{"formula": "amorphous SiO2 with a surface OH density of 4.1 nm⁻²", "case": "Ti atom (bonded to 4 F, and to 2 O of the surface) of intact adsorbed TiF4, areal coverage of 0.69 per square nanometer", "xc": "r2SCAN on r2SCAN+rVV10 geometries", "remark": "one small patch, and a learned potential made the glass; the surface is metastable, as it has a lower form", "Ti Bader charge (ground state) [e]": 2.44}
{"formula": "Co(CO)3(NO) on the Si-terminated (111) surface of CoSi2 precovered with 2.7 O/nm²", "case": "cell cross-section 1.12 nm^2", "xc": "rev-vdW-DF2", "remark": "the surface itself rearranges", "net atoms-in-molecules (AIM) charge of the adsorbate [e]": -0.01, "work function shift upon adsorption [eV]": -0.19, "highest harmonic vibrational frequency of the adsorbate [cm^-1]": 2068}
{"formula": "gaseous SiMe(OH)", "case": "name: hydroxo(methyl)silicon", "xc": "binary-encounter-Bethe (BEB) theory on Hartree-Fock orbitals with an ωB97M-V threshold", "remark": "not checked against measurements", "Maxwellian EII rate coefficient at kT_e = 2 eV [m³/s]": 4.2e-16, "Maxwellian EII rate coefficient at kT_e = 3 eV [m³/s]": 2.5e-15, "Maxwellian EII rate coefficient at kT_e = 5 eV [m³/s]": 1.3e-14, "Maxwellian EII rate coefficient at kT_e = 10 eV [m³/s]": 6.1e-14}
{"formula": "gas-phase reaction Sc(iPr-fmd)3 → Sc(iPr-fmd)2 + iPr-fmd", "case": "iPr-fmd: N,N'-diisopropylformamidinato", "xc": "a collision-limit estimate on ωB97M-V//PBE0-D3(BJ)", "remark": "not checked against measurements", "log10 k_∞ (s⁻¹), upper bound, 200 °C": -29.7, "log10 k_∞ (s⁻¹), upper bound, 300 °C": -20.5, "log10 k_∞ (s⁻¹), upper bound, 400 °C": -14.0}
{"formula": "surface reaction CH2N_ads → HCN_ads + H_ads on single-crystal Cu(111)", "xc": "r2SCAN+rVV10//rev-vdW-DF2", "remark": "not checked against measurements", "reaction energy with each species adsorbed separately [eV]": 0.59}
{"formula": "rutile TiO2 supercell (8 formula units) with 1 Sc and 1 V substituting for Ti atoms", "case": "space group P1, fully optimized lattice, most stable atomic arrangement found", "xc": "r2SCAN+rVV10", "remark": "not checked against measurements", "greatest distance of any O atom from its ideal site [Å]": 0.20}
{"formula": "GaAs:Mg (F-43m, N_Mg = 3.4×10²⁰ cm⁻³, 1.56% of Ga sites)", "case": "periodic arrangement of neutral dopant atoms, cell size and shape as in the undoped r2SCAN bulk", "xc": "DFT-r2SCAN", "remark": "the same calculation in HSE06 missed its lab check", "SOC-induced change in optical effective mass (undoped host, rigid bands, same hole concentration) [%]": 23}
{"formula": "silicon (Si)", "case": "Zn on a lattice site (Zn_Si), q = -2, defect density 1×10²⁰ cm⁻³, without phonon-carrier scattering", "xc": "HSE06 (partly with r2SCAN force constants) + T-matrix and Boltzmann transport", "remark": "the same calculation in r2SCAN missed its lab check on dopants that give free carriers", "lattice thermal conductivity κ_L at 300 K in the mass-only approximation for defect scattering [W/m-K]": 118, "lattice thermal conductivity at 300 K with defect scattering from force-constant changes only [W/m-K]": 121}
{"formula": "cubic indium arsenide (InAs)", "sg": "F-43m, cubic", "case": "shear displacement of 1/2[1-10] across the (111) slip plane, shuffle set, free-electron concentration of 2×10²⁰ cm⁻³", "xc": "DFT-r2SCAN", "remark": "not checked against measurements", "unstable stacking fault energy γ_usf with in-plane relaxation also allowed [mJ/m²]": 748, "normalized displacement at the GSFE curve maximum, with sideways relaxation also allowed": 0.5}
{"formula": "SiH2Cl2 on Rh(211)", "xc": "r2SCAN+rVV10//rev-vdW-DF2", "remark": "the same calculation in rev-vdW-DF2 missed its lab check on binding energies; the slab's lower magnetic state isn't used", "Gibbs free energy change on adsorption (harmonic) at 200 °C and 10 Pa [eV]": 0.10, "Gibbs free energy change on adsorption (harmonic) at 300 °C and 10 Pa [eV]": 0.34, "Gibbs free energy change on adsorption (harmonic) at 400 °C and 10 Pa [eV]": 0.58}
{"formula": "intermediate in the aqueous cleavage of the Si-C bond of Si(OH)3-CH2NH2 (a cluster model of a low-k film, as made or after a plasma) by HF", "case": "3 further explicit waters, etchant at 1 mol/L, associative path; at this point: adduct", "xc": "ωB97M-V/SMD//B3LYP-D4", "bond order (Wiberg) of the Si–C linkage to the departing fragment": 0.69, "q_IAO(central Si) [e]": 1.83, "leaving C atom charge (IAO) [e]": -0.59, "Wiberg bond order of the new Si–F bond": 0.46}
{"formula": "slab of Si0.5Ge0.5(100)-(2×1) with each dimer atom capped by a single H and HF subsequently added at an areal density of 2.4 nm⁻²", "case": "recoil ejection of GeH2 from the surface, kick along the outward normal to the group GeH2 as a whole, which has 1 Ge-Si and 1 Ge-Ge bonds to the surface and whose Ge lies 2.98 Å below the highest atom, 1.22 nm² cell at 0 K, one trajectory after a recoil of 5.64 eV", "xc": "r2SCAN molecular dynamics", "kinetic energy of GeH2 along the surface normal at t = 323.8 fs [eV]": 0.08}
{"formula": "the gas-phase ion-pair formation e⁻ + SbH2(NCO) → SbH2⁺ + NCO⁻ + e⁻", "xc": "B2GP-PLYP-D3(BJ)//ωB97X-D3(BJ)", "remark": "not checked against measurements", "thermodynamic threshold energy at 0 K [eV]": 8.30}
{"formula": "amorphous In-Zn oxide (In:Zn = 1:3)", "case": "Zn atom (bonded to 4 O; to 5 O without the defect; 3.93 Å from the defect) at an O vacancy holding one H (charge -1; as H on metal; the missing O was bonded to 1 In and 3 Zn; nearest metals In at 1.4 Å, Zn at 1.8 Å, Zn at 2.1 Å, Zn at 2.7 Å and Zn at 3.3 Å)", "xc": "DFT-r2SCAN", "remark": "not checked against measurements; a learned potential made the glass; it may ionize in a larger cell; metals trap two of the electrons, and in HSE06 such forms are almost never as stable as charge +1; without the cell's charged background, about 0.2 eV higher per unit of positive charge; with the core hole its sign may differ", "Zn 1s binding energy shift in the initial-state approximation, relative to the Zn mean in the pristine film [eV]": 0.11, "Zn 1s binding energy shift in the initial-state approximation, relative to the same atom without the defect [eV]": -0.22}
{"formula": "gaseous GaMe2Et", "case": "name: ethyldimethylgallium", "xc": "ωB97M-V//ωB97X-D3(BJ)", "cation relaxation energy (E_relaxed − E_neutral geometry) [eV]": -1.00}
{"formula": "splitting of a free AsOBr molecule into neutral AsO and Br fragments", "xc": "ωB97M-V//ωB97X-D3(BJ)", "remark": "not checked against measurements", "dissociation energy at 0 K [eV]": 2.76}